First-principles data

Calculations on the reaction Ta((CH3)3CN)(N(CH3)2)3* → Ta((CH3)3CN)(CH3NCH2)(N(CH3)2)2* + H* on Al-terminated Al3Ta(110) with r2SCAN+rVV10//rev-vdW-DF2 (remark: the same calculation in rev-vdW-DF2 missed its lab check; the barrier may be too low, as DFT didn't follow the whole path) yield an activation energy from the adsorbed reactant of 1.35 eV and a TS energy vs. gas-phase reactant of -1.45 eV.
With r2SCAN ΔSCF on r2SCAN+rVV10 geometries, we obtain for a Zr atom (bonded to 4 N, and to 2 O of the surface) of intact adsorbed Zr(NMe2)4 on clean amorphous InGaZnO$_{4}$ surface (surface concentration Γ = 0.86 nm⁻²) (remark: not checked against measurements; one small patch, and a learned potential made the glass; partly dissociated, with a bond stretched by over 18%; less sure for a transition metal in a compound) a core-level Zr 3d5/2 binding-energy shift (relative to Zr bonded to 4 N in gaseous Zr(NMe2)4) of 2.20 eV, an initial-state part of the Zr 3d5/2 shift (relative to Zr bonded to 4 N in gaseous Zr(NMe2)4) of 3.13 eV and a final-state (screening) part of the Zr 3d5/2 shift (relative to Zr bonded to 4 N in gaseous Zr(NMe2)4) of -0.93 eV.
With PBEsol, we obtain for w-GaN:Gd with Gd at 33.3% of cation sites ((0001) film, +1% biaxial strain, one Ga$_{32}$Gd$_{16}$N$_{48}$ SQS) (remark: not checked against measurements) an a-axis lattice constant of 3.439 angstrom and a c-axis lattice parameter of 5.290 angstrom.
Calculations on gaseous Sn(hmds) (name: (bis(trimethylsilyl)amido)tin) with ωB97X-D3(BJ) yield a charge on the Sn atom from Hirshfeld population analysis (HPA) of 0.24 e, a Hirshfeld charge on the bis(trimethylsilyl)amido ligand of -0.24 e, a Hirshfeld spin population on the Sn atom of 0.83 and a Hirshfeld spin population on the bis(trimethylsilyl)amido ligand of 0.17.
Calculations on HfCl4 adsorbed on bare amorphous HfO$_{2}$ surface (simulation cell cross-section 1.19 nm²) with rev-vdW-DF2//r2SCAN+rVV10 (remark: this method missed its lab check on desorption; one patch of a glass that a learned potential made; the adsorbed molecule has a nearly broken bond) yield a molecular adsorption energy, E(surface + molecule) − E(surface) − E(molecule) of -3.18 eV.
Calculations on the etch step (*NH)(*O)2SiF + H2O(g) → (*O)2SiF(OH) + *NH2 (H2O breaking the Si-N back bond; NH in place of one of the site's O neighbours) on α-cristobalite SiO2(101) with 4.9 single silanols per nm² (1.63 nm² cell) with ωB97M-V//r2SCAN+rVV10 (remark: not checked against measurements) yield a reactant adsorption energy before reaction (negative means binding) of -0.54 eV and a minimum ΔE$_{rxn}$ over the sites sampled (separated reactants → product) of -0.02 eV.
With r2SCAN-D4//ωB97X-D3(BJ), we obtain for gaseous AcOEt (name: ethyl acetate) (remark: not checked against measurements; not a one-electron transition, so may not be a spectrum's first strong band; the ion is at best metastable) an anion vertical detachment energy (anion consists of loosely bound fragments) of 3.18 eV.
Calculations on the initial uptake of bis(ethylcyclopentadienyl)ruthenium after the inhibitor aniline (100 Pa; a full layer wherever it stays) on wurtzite CoO(0001) with 5.7 bridging OH per nm² (a model of cobalt's native oxide) versus methylated amorphous SiO2 (a model of SiOCH), with 2.8 Si-CH3 and 1.4 OH per nm² (under 10 Pa of precursor) with transition-state theory on r2SCAN+rVV10 (no better than guessing on published processes) (remark: this method missed its lab check on sticking probabilities; first steps on ideal surfaces, not a film's selectivity; one patch of a glass that a learned potential made; the limits are for a further step that takes 1 s or no time; the slab may have a lower form; this approach missed its lab check on selectivity; uptake on SiOCH is rough; uptake on oxidised Co is rough) yield a lower-bound estimate of the decadic logarithm of the uptake-rate ratio of oxidised Co to SiOCH at 150 °C of -6.0, a lower-bound estimate of the decadic logarithm of the uptake-rate ratio of oxidised Co to SiOCH at 250 °C of -5.0, an upper limit of the base-10 logarithm of the uptake rate on oxidised cobalt relative to SiOCH at 150 °C of 6.9 and an upper limit of the base-10 logarithm of the uptake rate on oxidised cobalt relative to SiOCH at 250 °C of 4.8.
Calculations on gaseous Ta(SiCl3)Cl3 (name: trichloro(trichlorosilyl)tantalum) with ωB97M-V//ωB97X-D3(BJ) (remark: not checked against measurements) yield an adiabatic electron affinity (AEA) of 2.76 eV.
With r2SCAN, we obtain for a freestanding 0.71 nm (111) film of Al$_{3}$Sc (space group No. 221) (3 atomic layers thick, top surface covered by an ordered nitrogen overlayer at 3.5 atoms nm⁻²) a perpendicular offset Δz of N above the highest-lying atom of the film of 0.70 angstrom, a shortest N(ads)–Al interatomic distance of 1.82 angstrom and a shortest N(ads)–Sc interatomic distance of 1.97 angstrom.
With scalar-relativistic r2SCAN, we obtain for a neutral Cr atom interacting with a neutral Mn atom in vacuum (state: lowest found, energy reference: free atoms) (remark: not checked against measurements) a V(r = 0.2 Å) of 11084.3 eV, a V(r = 0.25 Å) of 6755.1 eV, a V(r = 0.3 Å) of 4318.6 eV, a V(r = 0.35 Å) of 2903.6 eV, a V(r = 0.4 Å) of 2047.3 eV and a V(r = 0.45 Å) of 1492.0 eV.
With rev-vdW-DF2, we obtain for the reaction between adsorbed Al(N(CH3)2)3 and adsorbed TiI4 yielding Al(N(CH3)2)3I and TiI3 adsorbates on aluminum-terminated Al3Ti(110) (remark: this method missed its lab check; close to its periodic image, so may depend on the cell's size; only an estimate, as no saddle converged) an activation energy relative to the separately adsorbed reactants of 1.06 eV.
Calculations on the reaction SiCl2(g) + Cl* → SiCl3* (insertion in a surface bond) at a surface Si atom on Cl-covered Si(111) (1.15 nm² cell) with HSE06-D3(BJ)//r2SCAN+rVV10 (remark: not checked against measurements) yield a surface reaction barrier from the adsorbed reactant, E$_{act}$ of 0.87 eV, a saddle-point energy relative to the separated reactants of 0.51 eV, a reverse reaction barrier of 1.51 eV and an overall energy barrier (largest rise from any state to a later one) of 0.87 eV.
Calculations on InGaZnO4 (R3m) with Mg on 11.1% of the Zn sites (1.4×10²¹ cm⁻³) (crystal with Ga and Zn in separate layers, periodic array of neutral dopants, at the undoped r2SCAN lattice, no spin-orbit coupling) with r2SCAN (remark: not checked against measurements) yield a host-core-aligned shift of the valence band maximum (VBM) with doping of -0.064 eV, a spectral weight P$_{Km}$(k) of the valence band edge state of 92 %, a percentage contribution of magnesium to the valence band maximum (VBM) of 0.2 %, a doping-induced conduction band edge shift (aligned at the host cores) of 0.038 eV, a conduction-band-edge spectral weight after doping of 100 % and a projection of the CBM state onto Mg of 0.4 %.
With optB86b-vdW, we obtain for a 3-layer stack of GaSe in AbbA CaaC AccA stacking (sites lettered from the bottom, anions in capitals) (remark: not checked against measurements) a VBM relative to the vacuum level above of -5.483 eV and an E$_{CBM}$ − E$_{vac}$ (top side) of -4.238 eV.
Calculations on the reaction AlH(OH$_{2}$)(g) + e⁻ → AlH⁻(g) + H$_{2}$O⁺(g) + e⁻ with CCSD(T)//ωB97X-D3(BJ) (remark: not checked against measurements; a structure keeps a stray imaginary mode) yield a thermodynamic threshold energy at 0 K of 12.70 eV.
Calculations on the Al-terminated (110) facet of γ-phase TiAl with adsorbed O atoms (cell cross-section 1.37 nm^2) with rev-vdW-DF2 (remark: the surface itself rearranges; lies above a mixture of thinner and denser layers in rev-vdW-DF2) yield a work function at a coverage of 13.1 per nm² of 4.92 eV, a q$_{Bader}$ per adsorbate (average, 13.1 nm⁻²) of -1.58 e, a work function at a coverage of 15.3 per nm² of 5.17 eV, a work function at a coverage of 17.5 per nm² of 5.02 eV and a q$_{Bader}$ per adsorbate (average, 17.5 nm⁻²) of -1.58 e.
With optB88-vdW//r2SCAN+rVV10, we obtain for the reaction [C5H7O2]* + WCl5 → Cl* + [C5H7O2]WCl4 at a full inhibitor layer of acetylacetone (enol) (bound by Hacac + OH* → C5H7O2* + H2O; 3.6 per nm²) on a-Al$_{2}$O$_{3}$ slab with 7.2 surface OH per nm² (simulation cell cross-section 1.11 nm²) (remark: not checked against measurements; one patch of a glass that a learned potential made; the slab has a lower form) a reaction energy from the separated reactants to the separated products of -0.27 eV.
Calculations on an O atom (neighbours Ga at 1.81 Å (which has 3 O), Ga at 2.07 Å (5 O), In at 2.16 Å (5 O), Zn at 2.34 Å (5 O); 3.1 Å from the defect) at an O vacancy (charge +1; the missing O was bonded to 2 Ga and 1 Zn; nearest metals Ga at 1.6 Å, Ga at 1.8 Å, Zn at 2.5 Å, Ga at 3.4 Å and Zn at 3.5 Å) in amorphous In-Ga-Zn oxide (In:Ga:Zn = 1:3:6) with LAK on r2SCAN geometries (remark: a learned potential made the glass; this form is never the stable one in HSE06) yield a local s spin magnetization inside the PAW sphere of 0.002 electrons and a p spin population ρ$_{p}$ inside the atom's PAW sphere of 0.068 electrons.
Calculations on the ligand transfer F* + Si(CH3)4 → CH3* + SiF(CH3)3, which hands CH3 to a top Sn atom (originally bonded to 6 F) on SnF$_{4}$ (001) (1.65 nm^2 surface supercell) with rev-vdW-DF2//r2SCAN+rVV10 (remark: not checked against measurements) yield a reactant adsorption energy before reaction (negative means binding) of -0.24 eV and a reaction energy from the separated reactants to the separated products of -1.56 eV.
Calculations on a surface Ti atom (bonded to 8 Si, and to N of the adsorbate; 0.1 Å above the adsorbate-free surface's top heavy atom; one of 2 alike) beside reacted SiH2(NHtBu)2 (split into C8H21N2Si (on Si and Ti) and H (on Si)) on bare C54-TiSi2(001) (coverage 0.64 per nm²) with r2SCAN+rVV10 (remark: the thin slab distorts; the surface is metastable, as it has a lower form; other products may be lower) yield a smallest bond length d(Ti–Si) of 2.58 angstrom, a longest Ti–Si bond of 3.00 angstrom and a Ti(surface)-N(adsorbate) bond distance of 2.39 angstrom.
With DLPNO-CCSD(T)/CBS//B3LYP-D4 plus ωB97M-V/SMD solvation, we obtain for Si-N hydrolysis in Si(NH$_{2}$)$_{3}$-NH$_{2}$ (SiN cluster model, aqueous, F⁻-assisted) (3 additional explicit H₂O, etchant at 1 mol L⁻¹, associative reaction path) (remark: this method missed its lab check) a Gibbs energy change ΔG for forming the prereaction complex from the separated reactants at 25 °C of 24.9 kJ/mol, an activation free energy from the separated reactants to the first transition state (Si–O bond formation) at 25 °C of 102.2 kJ/mol, a G(adduct intermediate) − G(separated reactants) at 25 °C of 13.6 kJ/mol, a G(TS2) − G(separated reactants) for the Si–N bond-breaking step at 25 °C of 29.8 kJ/mol and a Gibbs free energy change from the separated reactants to the product complex at 25 °C of -21.0 kJ/mol.
Calculations on an ordered monolayer of the amine C12H27N (R-NH2 → RNH2*, R = dodecyl) on bare Ru(0001) (5.29 molecules per nm², 1 per cell) with BEEF-vdW on rev-vdW-DF2 geometries (remark: this kind of calculation missed its lab check; such changes were mostly too negative) yield a ΔΦ of -3.12 eV.
With r2SCAN, we obtain for a Sb-on-Hf substitution (Sb$_{\mathrm{Hf}}$) in ordered Hf$_{0.5}$Zr$_{0.5}$O$_{2}$ (space group No. 7) (defect with net charge +1 in the polar orthorhombic polymorph, (001) planes occupied alternately by hafnium and zirconium) (remark: such values missed their lab check) an initial-state O 1s core-level binding energy shift relative to the pristine crystal for an atom 3.5 Å from the defect center of 0.14 eV and an initial-state O 1s core-level binding energy shift relative to the pristine crystal for an atom 4.5 Å from the defect center of 0.22 eV.
With HSE06, we obtain for an O atom (bonded to 1 Si at 1.62 Å and 2 Hf at 2.20 to 2.22 Å; 2.5 Å from the defect's centre; 0.2 Å into the amorphous HfO2 from the interface) at an O vacancy with added F (charge -1; 1.6 Å into the amorphous HfO2 from the interface) in a stack of amorphous SiO$_{2}$ capped with amorphous HfO$_{2}$ (remark: one small model of the interface; includes a wider rearrangement of the stack; atoms move off their sites) an O IAO charge (ground state) of -0.87 e.
Calculations on a Ga atom (bonded to 4 O; 2.98 Å from the defect) at an O vacancy (charge 0; the missing O was bonded to 2 Ga and 1 Zn; nearest metals Ga at 1.6 Å, Ga at 1.8 Å, Zn at 2.5 Å, Ga at 3.0 Å and Ga at 3.3 Å) in amorphous Ga-Zn oxide (Ga:Zn = 5:1) with LAK on r2SCAN geometries (remark: such values missed their lab check; a learned potential made the glass; the sign means little, as η is near 1) yield a nuclear quadrupole coupling constant C_Q of ⁷¹Ga of -15.6 MHz.
With r2SCAN+rVV10, we obtain for Ca-doped polar orthorhombic ZrO$_{2}$ (Pca2₁) with Ca on 3.12% of cation sites and charge-compensating vacancies on 1.56% of O sites ((111) film, -2% biaxial strain, one Zr$_{31}$CaO$_{63}$ SQS) a mean Born effective charge on Ca atoms of 2.58 e, a mean Born effective charge on Zr atoms of 5.35 e and a mean Born effective charge on O atoms of -2.67 e.
With RPBE//r2SCAN+rVV10, we obtain for the reaction In(CH3)3(g) + NH2* → NH(In(CH3)2)* + CH4(g) (exchange with a surface group; the two bonds swap partners) at a surface Ga atom on otherwise bare GaN(10$\bar{1}$0) (neighbouring N site occupied by H, cell area 1.32 nm²) (remark: not checked against measurements; other bonds change too) a reaction energy from separated reactants to separated products of -1.37 eV, a reaction energy excluding product desorption (separated reactants to adsorbed products) of -1.30 eV and a desorption energy of the gaseous product of -0.08 eV.
Calculations on AbA-BcB-CbC-BaB-stacked 4-layer MoSe$_{2}$ (stacking order: bottom → top, anions: uppercase) with r2SCAN+rVV10 (remark: not checked against measurements) yield a CBM weight on layer 1 from the bottom of 19 %, a CBM weight on layer 2 from the bottom of 38 %, a CBM weight on layer 3 from the bottom of 34 % and a CBM weight on layer 4 from the bottom of 9 %.
Calculations on the reaction Al(C2H5)(hfac)* → Al(hfac)* + C2H5* on Al-terminated θ-CuAl2(001) (hfac: hexafluoroacetylacetonate) with harmonic transition-state theory on RPBE//rev-vdW-DF2 yield a log10 of the rate constant of the forward reaction in s⁻¹ at 200 °C of 1.3, a log10 of the rate constant of the forward reaction in s⁻¹ at 300 °C of 3.3, a log10 of the rate constant of the forward reaction in s⁻¹ at 400 °C of 4.7 and a log10 k$_{b}$ (s⁻¹ per site, unit coverages) at 300 °C of 11.1.
Calculations on hexagonal WC (space group P-6m2) with RPBE (remark: not checked against measurements) yield an electron-phonon interaction constant lambda of 0.155, a transport electron-phonon coupling constant λ$_{tr}$ along a of 0.164, a λ$_{tr}$ along the c axis of 0.156 and an ω$_{ln}$ (log-averaged phonon frequency) of 41.0 meV.
With r2SCAN, we obtain for an O atom (neighbours Zn at 1.96 Å (which has 3 O), In at 2.12 Å (5 O), Zn at 2.20 Å (4 O), In at 2.24 Å (6 O); 2.62 Å from the defect) at an O vacancy (charge +1; the missing O was bonded to 4 Zn; nearest metals Zn at 1.7 Å, Zn at 2.0 Å, Zn at 2.4 Å, Zn at 2.5 Å and Zn at 3.4 Å) in amorphous In-Zn mixed oxide with a molar In-to-Zn ratio of 1:3 (remark: not checked against measurements; a learned potential made the glass; this form is never the stable one in HSE06) a ¹⁷O isotropic hyperfine coupling constant of -54.2 MHz, a principal ¹⁷O HFCC (smallest in magnitude) of -47.6 MHz, an intermediate-magnitude principal value of the ¹⁷O hyperfine tensor of -47.8 MHz and a ¹⁷O hyperfine tensor eigenvalue of greatest magnitude of -67.3 MHz.